DFT results

r2SCAN+U run on alpha-Fe2O3 finished: mean Bader charge (Fe) = 1.91 e, mean Bader charge (O) = -1.27 e
r²SCAN run on FePd9Bi2 (P4/mmm, tetragonal) finished: mean Bader charge (Fe) = 0.84 e, mean Bader charge (Pd) = -0.24 e, mean Bader charge (Bi) = 0.68 e
r2SCAN+rVV10 run on AuSnSb2 (Cmmm, orthorhombic) finished: mean Bader charge (Au) = -0.65 e, mean Bader charge (Sn) = 0.42 e, mean Bader charge (Sb) = 0.11 e
r²SCAN run on CeNbN3 (P2_1/m, monoclinic) finished: mean Bader charge (Ce) = 2.15 e, mean Bader charge (Nb) = 2.37 e, mean Bader charge (N) = -1.51 e
r²SCAN run on TaW2Mo5 (I4/mmm, tetragonal) finished: mean Bader charge (Ta) = 0.72 e, mean Bader charge (W) = -0.18 e, mean Bader charge (Mo) = -0.07 e
r²SCAN run on LaNi2Bi2 (P4/nmm) finished: mean Bader charge (La) = 1.52 e, mean Bader charge (Ni) = -0.39 e, mean Bader charge (Bi) = -0.37 e
r2SCAN+rVV10 run on La3AsP2 (I4/mmm, tetragonal) finished: mean Bader charge (La) = 1.70 e, mean Bader charge (As) = -1.66 e, mean Bader charge (P) = -1.73 e
r²SCAN run on Sc2TiAlN (P4/mmm, tetragonal) finished: mean Bader charge (Sc) = 1.45 e, mean Bader charge (Ti) = 1.05 e, mean Bader charge (Al) = -1.89 e, mean Bader charge (N) = -2.05 e
r²SCAN run on BaZn3Al4 (P4/mmm, tetragonal) finished: mean Bader charge (Ba) = 1.16 e, mean Bader charge (Zn) = -1.27 e, mean Bader charge (Al) = 0.66 e
r2SCAN+U run on SrMn3(AsO4)3 (Imma, orthorhombic) finished: mean Bader charge (Sr) = 1.71 e, mean Bader charge (Mn) = 1.70 e, mean Bader charge (As) = 2.80 e, mean Bader charge (O) = -1.27 e
r²SCAN run on AuGe2 (Pnnm, orthorhombic) finished: mean Bader charge (Au) = -0.75 e, mean Bader charge (Ge) = 0.37 e
r²SCAN run on MgHf2Zr6 (P-6m2, hexagonal) finished: mean Bader charge (Mg) = 1.07 e, mean Bader charge (Hf) = -0.15 e, mean Bader charge (Zr) = -0.06 e
r2SCAN+rVV10 run on RbSbP2S6 (P21) finished: mean Bader charge (Rb) = 0.84 e, mean Bader charge (Sb) = 1.34 e, mean Bader charge (P) = 1.37 e, mean Bader charge (S) = -0.82 e
r²SCAN run on ThMg2 (Fd-3m) finished: mean Bader charge (Th) = -0.33 e
r²SCAN run on VW3B4 (Pmm2) finished: mean Bader charge (V) = 1.18 e, mean Bader charge (W) = 0.76 e, mean Bader charge (B) = -0.86 e
r²SCAN run on La2NiSi2 (C2/m) finished: mean Bader charge (La) = 1.38 e, mean Bader charge (Ni) = -0.73 e, mean Bader charge (Si) = -1.01 e
r2SCAN+rVV10 run on Cu5Ge2Te7 (C2, monoclinic) finished: mean Bader charge (Cu) = 0.20 e, mean Bader charge (Ge) = 0.40 e, mean Bader charge (Te) = -0.25 e
r²SCAN run on LaRuZn (P2_1/c, monoclinic) finished: mean Bader charge (La) = 1.27 e, mean Bader charge (Ru) = -1.07 e, mean Bader charge (Zn) = -0.20 e
r²SCAN run on SrNiGe3 (I4mm, tetragonal) finished: mean Bader charge (Sr) = 1.37 e, mean Bader charge (Ni) = -0.42 e, mean Bader charge (Ge) = -0.32 e
r²SCAN run on Hf2Au (I4/mmm, tetragonal) finished: mean Bader charge (Au) = -1.52 e
r²SCAN run on FeNiRuGe (F-43m) finished: mean Bader charge (Fe) = 0.58 e, mean Bader charge (Ni) = -0.10 e, mean Bader charge (Ru) = -0.60 e, mean Bader charge (Ge) = 0.13 e
r2SCAN+U+rVV10 run on Mn3(SeO3)4 (P-1, triclinic) finished: mean Bader charge (Mn) = 1.78 e, mean Bader charge (Se) = 2.07 e, mean Bader charge (O) = -1.14 e
r²SCAN run on Rh5ZnIn4 (P4/mmm) finished: mean Bader charge (Rh) = -0.65 e, mean Bader charge (Zn) = 0.45 e, mean Bader charge (In) = 0.70 e
r²SCAN run on K2CdO2 (Pbcn) finished: mean Bader charge (K) = 0.80 e, mean Bader charge (Cd) = 1.04 e, mean Bader charge (O) = -1.32 e
r²SCAN run on La3AgAl3Ge2 (P-62m, hexagonal) finished: mean Bader charge (La) = 1.35 e, mean Bader charge (Ag) = -1.49 e, mean Bader charge (Al) = 0.23 e, mean Bader charge (Ge) = -1.62 e
r²SCAN run on LaFeNi2 (P6_3/mmc, hexagonal) finished: mean Bader charge (La) = 1.41 e, mean Bader charge (Fe) = -0.01 e, mean Bader charge (Ni) = -0.70 e
r²SCAN run on LuIrSn (P-62m, hexagonal) finished: mean Bader charge (Lu) = 1.67 e, mean Bader charge (Ir) = -1.81 e, mean Bader charge (Sn) = 0.13 e
r2SCAN+rVV10 run on Eu4OBr6 (P63mc) finished: mean Bader charge (Eu) = 1.53 e, mean Bader charge (O) = -1.43 e, mean Bader charge (Br) = -0.79 e
r²SCAN run on Zr4GaC2Bi (P-6m2, hexagonal) finished: mean Bader charge (Zr) = 1.61 e, mean Bader charge (Ga) = -1.10 e, mean Bader charge (C) = -2.22 e, mean Bader charge (Bi) = -0.91 e
r²SCAN run on La3B2N5 (P21/c) finished: mean Bader charge (La) = 1.93 e, mean Bader charge (B) = 2.18 e, mean Bader charge (N) = -2.03 e
r2SCAN+U run on A-site-ordered perovskite GdCu3Fe4O12 finished: mean Bader charge (Gd) = 2.18 e, mean Bader charge (Cu) = 1.28 e, mean Bader charge (Fe) = 1.93 e, mean Bader charge (O) = -1.14 e
r²SCAN run on CuInS2 (Pnma) finished: mean Bader charge (Cu) = 0.50 e, mean Bader charge (In) = 1.42 e, mean Bader charge (S) = -0.96 e